Simulation summary

r²SCAN predicts that H₂Pd₂Zn (I4/mmm) has a ρ of 9.51 g/cc, a ΔE vs. competing phases of 135 meV atom⁻¹ and an electronic density of states at the Fermi level N(EF) of 0.23 per eV per atom.
r²SCAN gives As₄In₃KLi₂ (I-4m2) a ρ of 4.54 g/cc and a cohesive energy of 2.83 eV atom⁻¹.
r2SCAN+rVV10 predicts that Li₃NaS₂ (P4/nmm) has a ρ of 1.84 g/cc, a ΔE vs. competing phases of 2 meV atom⁻¹ and a cohesive energy of 3.48 eV atom⁻¹.
r2SCAN+rVV10 gives GaInS₅Zn₃ (R3m) a ρ of 4.49 g/cc, a ΔE vs. competing phases of 108 meV atom⁻¹ and a cohesive energy of 3.38 eV atom⁻¹.
r²SCAN gives O₆TaTlW (Imma) a ρ of 7.96 g/cc, a ΔE vs. competing phases of 19 meV atom⁻¹ and a cohesive energy of 6.33 eV atom⁻¹.
r²SCAN predicts that CuO₃Pd₃ (Pm-3m) has a ρ of 8.84 g/cc, a cohesive energy of 3.77 eV atom⁻¹ and an electronic density of states at the Fermi level N(EF) of 0.564 per eV per atom.
r2SCAN+rVV10 predicts that CuLaOS (P4/nmm) has a ρ of 6.25 g/cc, a ΔE vs. competing phases of -29 meV atom⁻¹ and a cohesive energy of 5.87 eV atom⁻¹. In the lab, CuLaOS (P4/nmm) shows a density of 6.14 g/cm³ (measured density).
r2SCAN+rVV10 predicts that Br₃Rb (R-3m) has a ρ of 4.05 g/cc, a ΔE vs. competing phases of 31 meV atom⁻¹ and a cohesive energy of 2.35 eV atom⁻¹.
optB86b-vdW gives Cl₂NbSe₂Ta (Pmn2₁) a ρ of 6.65 g/cc.
r²SCAN predicts that Na₅NbO₅ (C2/c) has a ρ of 3.13 g/cc, a ΔE vs. competing phases of -3 meV atom⁻¹ and a cohesive energy of 4.51 eV atom⁻¹.
r2SCAN+rVV10 gives Br₆CeRb₂ (Fm-3m) a ρ of 4.13 g/cc, a ΔE vs. competing phases of 6 meV atom⁻¹ and a cohesive energy of 3.58 eV atom⁻¹.
GGA-PBE gives Li₄NiSi₂Zn (P-4m2) a ρ of 3.43 g/cc, a ΔE vs. competing phases of 6 meV atom⁻¹, a cohesive energy of 3.01 eV atom⁻¹ and an electronic density of states at the Fermi level N(EF) of 0.30 per eV per atom.